{"formula": "orthorhombic AgCu2Sn(001) surface", "sg": "Cmcm", "case": "6.6-Å-thick slab", "xc": "PBEsol", "remark": "doubtful", "density of states within about 0.2 eV of the Fermi level [states/eV per atom]": 0.376}
{"formula": "Ru2PtNi", "sg": "P4mm", "case": "(110) surface, 9.5 Å film", "xc": "PBE", "density of states within about 0.2 eV of the Fermi level [states/eV per atom]": 1.297}